- interstitial O in amorphous In-Zn oxide (In:Zn = 5:1), at a site where it rests at charge 0 as a peroxide ion, with O bonded to In at 2.19 Å, In at 2.20 Å, In at 2.64 Å, and O bonded to In at 2.13 Å, In at 2.29 Å: HSE06 (relaxed in HSE06) (remark: a learned potential made the glass; not checked against measurements, and a related check on crystals missed; the RPA puts such levels lower in energy; one site in one model; includes a lasting rearrangement of the glass) transition level ε(0/2−) measured down from the CBM 0.59 eV